Simulation summary

Y2IrAgC in P4/mmm | r2SCAN | density of states within about 0.2 eV of the Fermi level 0.285 states/eV per atom | Drude plasma energy (mean over directions) 3.943 eV | Drude plasma energy (in the basal plane) 3.813 eV | Drude plasma energy (along c) 4.192 eV | resistivity times mean free path, ρλ (mean over directions) 20.74 10⁻¹⁶ Ω m² | resistivity times mean free path, ρλ (in the basal plane) 22.59 10⁻¹⁶ Ω m²
Nb in Im-3m | vdW-DF-cx | density of states within about 0.2 eV of the Fermi level 1.529 states/eV per atom | mean Fermi velocity 5.624 10⁵ m/s
ZrNi2Si2 in I4/mmm, tetragonal, (001) in-plane biaxial strain of +2.4% | LDA | density of states within about 0.2 eV of the Fermi level 0.510 states/eV per atom | energy relative to the unstrained cell 11.15 meV/atom | mean in-plane stress, positive in tension 5.321 GPa
Al4NPAs2 in P-42m, -1% biaxial strain in the (001) plane | LDA | density of states within about 0.2 eV of the Fermi level 0.041 states/eV per atom
Mg2Sc2Au3Zn in P-4m2, tetragonal | r²SCAN+SOC | density of states within about 0.2 eV of the Fermi level 0.468 states/eV per atom
BaSrZn2SiGa in P3m1, trigonal, lattice parameters set to BaSrZn2SiSn values | WC | density of states within about 0.2 eV of the Fermi level 0.692 states/eV per atom
CdPdAu6 in I4/mmm, at 2 GPa | PBEsol (remark: doubtful) | density of states within about 0.2 eV of the Fermi level 0.304 states/eV per atom
WC-type ZrS, (10-10) in-plane biaxial strain of -1% | LDA | density of states within about 0.2 eV of the Fermi level 0.140 states/eV per atom | energy relative to the unstrained cell 3.266 meV/atom | mean in-plane stress, positive in tension -3.029 GPa | mean Fermi velocity 2.709 10⁵ m/s
InAlSb2 in Pmmn, orthorhombic | optB86b-vdW | density of states within about 0.2 eV of the Fermi level 0.392 states/eV per atom
YPd2Ge2 in I4/mmm, tetragonal, +0.5% strain applied along the [100] axis | r2SCAN | density of states within about 0.2 eV of the Fermi level 0.471 states/eV per atom | energy relative to the unstrained cell 0.095 meV/atom | uniaxial stress, positive in tension 0.568 GPa
AgAuSe2 in C2/m, monoclinic | vdW-DF3-opt1 | density of states within about 0.2 eV of the Fermi level 0.211 states/eV per atom | mean Fermi velocity 4.703 10⁵ m/s
C16 Zr2Ni, +0.75% strain applied along the [110] axis | v2-sregTM | density of states within about 0.2 eV of the Fermi level 1.034 states/eV per atom
TiSn2Se6 in C2/m, monoclinic | LDA | density of states within about 0.2 eV of the Fermi level 0.360 states/eV per atom
Cr3Si-type V3Au | HSE06 | density of states within about 0.2 eV of the Fermi level 0.946 states/eV per atom
Mg2Sc2Au4B in I4/mmm, tetragonal, lattice parameters set to Mg2Sc2Ir4B values | r²SCAN+SOC | density of states within about 0.2 eV of the Fermi level 0.498 states/eV per atom
Ir3Ga2Al in P4/mmm, tetragonal | PBEsol | density of states within about 0.2 eV of the Fermi level 0.365 states/eV per atom | shear modulus (Hill average) 73.20 GPa | Young's modulus (Hill average) 199.7 GPa | elastic constant C11 321.6 GPa | elastic constant C12 202.3 GPa | elastic constant C13 211.9 GPa